formula; space group; case; functional; remark; surface formation energy [J m-2]
AgCd8Sb15; C2; (111) surface; r²SCAN+rVV10; perhaps lowered by a distortion; 0.47
Cd₂Si₂BiP₃ (001); C2, monoclinic; -; r²SCAN+rVV10; may be polar; 0.79
WGe₂ (tungsten digermanide); I4/mmm, tetragonal; (101) face; r2SCAN meta-GGA; -; 1.52
UNi₂ (101̄0); P6₃/mmc, hexagonal; -; r2SCAN meta-GGA; -; 1.81
Pb2SbI; R-3m; (10-17) surface; r²SCAN+rVV10; -; 0.37
Hf5Te4; I4/m; (210) surface; r2SCAN meta-GGA; -; 0.69
ScZrOs2; Fm-3m; (110) surface; r2SCAN meta-GGA; -; 2.53
Ca₃Al₂N₄ (012); P2₁2₁2₁, orthorhombic; -; r2SCAN meta-GGA; -; 1.61